Computed values

rev-vdW-DF2//r²SCAN+rVV10 run on methylated amorphous SiO2 (a model of SiOCH), with 2.8 Si-CH3 and 1.4 OH per nm², inhibitor layer of butanoic acid (bound by nPrCOOH + OH* → C4H7O2* + H2O), 1.45 nm² cell (remark: r2SCAN+rVV10 missed its lab check on layers' densities and losses; another form might fill its gaps; one patch of a glass that a learned potential made; the slab may have a lower form) finished: saturation coverage (until sites run out or further molecules gain over 0.6 eV less than the first) = 0.7 molecules per nm²